We ran r2SCAN on the (110) face of Zr5RuFe4 in P4/mmm (film thickness 8.9 Å) (remark: doubtful) and found that its surface energy per unit area is 1.9 J m⁻².